orthorhombic Li7Ti16N24 (Pmmm, no. 47), (0 0 1) surface plane | the study of adsorption in HSE06 (starting from r2SCAN's structures) | HSE06 adsorption energy of Cl 0.90 eV
Ni2SiP (Pbca), (001) surface | the study of adsorption in HSE06 (starting from r2SCAN's structures) | HSE06 adsorption energy of Cl -1.19 eV | HSE06 adsorption energy of OH -1.16 eV | HSE06 adsorption energy of Cl relative to that of OH -0.03 eV
rhombohedral Ni3CoTe8 (R-3m, no. 166), (11-20) surface plane | the study of adsorption in HSE06 (starting from r2SCAN's structures) (remark: on one of two sides that nearly tie) | HSE06 adsorption energy of Cl -0.03 eV
orthorhombic Mg12Zn7Al2 (Cmmm, no. 65), (0 0 1) surface plane | the study of adsorption in HSE06 (starting from r2SCAN's structures) (remark: on one of two sides that nearly tie) | HSE06 adsorption energy of Cl -1.63 eV | HSE06 adsorption energy of Cl relative to that of OH -0.37 eV